Calculated properties

When tetragonal AgLiO (I4/mmm, No. 139) is calculated with DD-RSH-CAM with spin-orbit coupling, the calculated band gap is 3.13 eV.
We ran r2SCAN meta-GGA on orthorhombic CoYGe (Pnma, No. 62) and found that its volume is 17.9 Å³/atom.